Calculated properties

| formula | case | theory | remark | lowest segregation energy relative to an interstitial site in bulk NiAl (negative = favored) [eV] |
|---|---|---|---|---|
| interstitially dissolved C at the [1-10] symmetric tilt Σ3 (112) grain boundary in CsCl-type NiAl | one solute atom per 0.80 nm² | RPBE | not checked against measurements | -1.00 |